DFT results

## bond-breaking step that turns adsorbed SiH3I into adsorbed SiH3 plus iodine adatom on Ni/Si-terminated NiSi(111)
harmonic transition-state theory on optB88-vdW//rev-vdW-DF2 results
remark: the same calculation in rev-vdW-DF2 missed its lab check on barriers; the saddle is mainly another motion than the bond's breaking
log10 k_fwd (s⁻¹) at 200 °C: 9.2
log10 k_fwd (s⁻¹) at 300 °C: 9.6
log10 k_fwd (s⁻¹) at 400 °C: 9.9
log10 kb (s⁻¹ per site, unit coverages) at 300 °C: -2.2
log10 of the fraction of gas-phase collisions with the surface that lead to reaction at 300 °C: -1.2

## scission of surface-bound CH3C into surface-bound CH3 and a carbon adatom on Cu(111)
harmonic transition-state theory on rev-vdW-DF2 results
remark: this method missed its lab check on barriers
log10 k_fwd (s⁻¹) at 200 °C: -11.8
log10 k_fwd (s⁻¹) at 300 °C: -7.5
log10 k_fwd (s⁻¹) at 400 °C: -4.4
log10 kb (s⁻¹ per site, unit coverages) at 300 °C: 8.6

## splitting of RuH(PF2)(PF3)* into co-products RuH(PF3)* and PF2* on the (0001) face of ruthenium
harmonic transition-state theory on rev-vdW-DF2 results
remark: this method missed its lab check on barriers; the barrier may be too low, as DFT didn't follow the whole path; an earlier saddle may be higher
log10 k_fwd (s⁻¹) at 200 °C: 5.5
log10 k_fwd (s⁻¹) at 300 °C: 6.8
log10 k_fwd (s⁻¹) at 400 °C: 7.7

## AlHCl_ads → AlH_ads + Cl_ads on aluminum-terminated Al3Ti(110)
harmonic transition-state theory on r²SCAN+rVV10//rev-vdW-DF2 results
remark: the same calculation in rev-vdW-DF2 missed its lab check on barriers
log10 k_fwd (s⁻¹) at 200 °C: 8.8
log10 k_fwd (s⁻¹) at 300 °C: 9.5
log10 k_fwd (s⁻¹) at 400 °C: 10.0
log10 kb (s⁻¹ per site, unit coverages) at 300 °C: 12.0

## TiH(NH)(ads) → TiH(ads) + NH(ads) on mixed-terminated (N/Ti) TiN(100)
harmonic transition-state theory on RPBE//rev-vdW-DF2 results
log10 k_fwd (s⁻¹) at 200 °C: -12.0
log10 k_fwd (s⁻¹) at 300 °C: -7.7
log10 k_fwd (s⁻¹) at 400 °C: -4.7
log10 kb (s⁻¹ per site, unit coverages) at 300 °C: 10.9

## loss of one Cl atom from adsorbed RhCl(PF3)2 to the Rh(111) surface, leaving Rh(PF3)2* and Cl*, at a NH precoverage of 3.8 per nm², simulation cell of 1.57 nm² in the surface plane
harmonic transition-state theory on r²SCAN+rVV10//rev-vdW-DF2 results
remark: the same calculation in rev-vdW-DF2 missed its lab check on clean surfaces' barriers; it may split as it lands; the slab's lower magnetic state isn't used; may be too fast, as any rise to the separated fragments isn't counted
log10 k_fwd (s⁻¹) at 200 °C: 8.7
log10 k_fwd (s⁻¹) at 300 °C: 9.4
log10 k_fwd (s⁻¹) at 400 °C: 10.0

## reaction HCl* → Cl* + H* on Si-terminated tetragonal MoSi2(112) precovered with 8.1 Cl per nm², simulation cell of 1.24 nm² in the surface plane
harmonic transition-state theory on r²SCAN+rVV10//rev-vdW-DF2 results
remark: the same calculation in rev-vdW-DF2 missed its lab check on clean surfaces' barriers; the surface itself rearranges; the layer rearranges into a lower form than its reference; the layer has a lower arrangement that the search missed; counts from the reactant's rearranged layer; the top may be too high, as its layer is in a higher form than the reactant's; may include a further rebuilding of the surface
log10 k_fwd (s⁻¹) at 200 °C: 4.4
log10 k_fwd (s⁻¹) at 300 °C: 5.6
log10 k_fwd (s⁻¹) at 400 °C: 6.4

## reaction HBr* → Br* + H* on Mo/N-terminated β-Mo2N(001)
harmonic transition-state theory on optB88-vdW//rev-vdW-DF2 results
remark: the same calculation in rev-vdW-DF2 missed its lab check on barriers; the saddle is mainly another motion than the bond's breaking
log10 k_fwd (s⁻¹) at 200 °C: 12.5
log10 k_fwd (s⁻¹) at 300 °C: 12.5
log10 k_fwd (s⁻¹) at 400 °C: 12.6
log10 kb (s⁻¹ per site, unit coverages) at 300 °C: -6.4
log10 of the fraction of gas-phase collisions with the surface that lead to reaction at 300 °C: 0.0

## reaction Ti(CH3)* → Ti* + CH3* on Si-terminated C54-TiSi2(111)
harmonic transition-state theory on r²SCAN+rVV10//rev-vdW-DF2 results
remark: the same calculation in rev-vdW-DF2 missed its lab check on barriers
log10 k_fwd (s⁻¹) at 200 °C: 7.1
log10 k_fwd (s⁻¹) at 300 °C: 7.9
log10 k_fwd (s⁻¹) at 400 °C: 8.4
log10 kb (s⁻¹ per site, unit coverages) at 300 °C: 10.2

## the reaction CH3F* → CH3* + F* on Si-terminated Mo3Si(110)
harmonic transition-state theory on r²SCAN+rVV10//rev-vdW-DF2 results
remark: the same calculation in rev-vdW-DF2 missed its lab check on barriers; a structure isn't fully relaxed
log10 k_fwd (s⁻¹) at 200 °C: 4.2
log10 k_fwd (s⁻¹) at 300 °C: 5.8
log10 k_fwd (s⁻¹) at 400 °C: 6.9
log10 kb (s⁻¹ per site, unit coverages) at 300 °C: -10.9
log10 of the fraction of gas-phase collisions with the surface that lead to reaction at 300 °C: -6.0

## the reaction RhCp(CO)* → Rh(CO)* + (Cp)* on Al/Rh-terminated RhAl(110)
harmonic transition-state theory on rev-vdW-DF2 results
remark: this method missed its lab check on barriers
log10 k_fwd (s⁻¹) at 200 °C: 4.3
log10 k_fwd (s⁻¹) at 300 °C: 5.8
log10 k_fwd (s⁻¹) at 400 °C: 6.9
log10 kb (s⁻¹ per site, unit coverages) at 300 °C: 10.7

## reaction Ir(C2H4)2(Cp)* + O* → Ir(C2H4)2* + cyclo[CH(O)CHCHCHCH]* on Ir(211)
harmonic transition-state theory on rev-vdW-DF2 results
remark: this method missed its lab check on barriers; only an estimate, as no saddle converged
log10 of the forward reaction rate per site in s⁻¹ at unit coverages and 200 °C: 3.4
log10 of the forward reaction rate per site in s⁻¹ at unit coverages and 300 °C: 5.5
log10 of the forward reaction rate per site in s⁻¹ at unit coverages and 400 °C: 7.1
log10 kb (s⁻¹ per site, unit coverages) at 300 °C: -5.3